First-principles data

Within DFT (PBE), Ca3Hg3As2P (space group P-6, No. 174) (remark: doubtful: the cell and its end members may not have kept one structure) is found to have a formation energy referenced to the P-62m phases of CaHgP and CaHgAs of 1.292 meV atom⁻¹.